* K28H26O (R3m, rhombohedral): r2SCAN+rVV10 E_form -0.3 eV/atom
* BiPtTe (P213): r2SCAN+rVV10 E_form -0.4 eV/atom
* BaPaReN4 (P4/nmm, tetragonal): r2SCAN+rVV10 E_form -1.2 eV/atom
* CoNiGa2 (Fm-3m), no spin: DFT (r2SCAN) E_form -0.2 eV/atom